tetragonal BaAg2Se2 (I4/mmm), on the lattice of BaAg2S2
functional: r²SCAN-L
theoretical band gap: 1.17 eV

tetragonal Al6PAs5 (P-4m2), at 4 GPa
functional: HSE06
theoretical band gap: 1.96 eV

monoclinic NaLa2TaO6 (P21/c), +0.75% shear strain between [010] and [100]
functional: DD-RSH-CAM
theoretical band gap: 7.11 eV

SrAgAs (P-6m2)
functional: HSE06
theoretical band gap: 0.00 eV

monoclinic LiAuF4 (C2/m)
functional: PBE0
theoretical band gap: 4.94 eV

triclinic NbV2Fe3Ir3Ni3 (P-1)
functional: PBEsol
remark: doubtful
theoretical band gap: 0.00 eV

trigonal Sc3YAl2N6 (P-3m1)
functional: vdW-DF2
theoretical band gap: 0.45 eV

orthorhombic NbWCN (Amm2)
functional: PBEsol
theoretical band gap: 0.00 eV

monoclinic H4SnN2F2 (C2/m)
functional: RS-DDH
theoretical band gap: 6.41 eV

tetragonal Ti2RuZn (P4/mmm)
functional: M06-SX
theoretical band gap: 0.00 eV

tetragonal MnOsAl (P4/nmm), +2% uniaxial strain along [100]
functional: r²SCAN
theoretical band gap: 0.00 eV

orthorhombic SnSi7 (Amm2), +2.25% uniaxial strain along [001]
functional: mTASK
theoretical band gap: 0.67 eV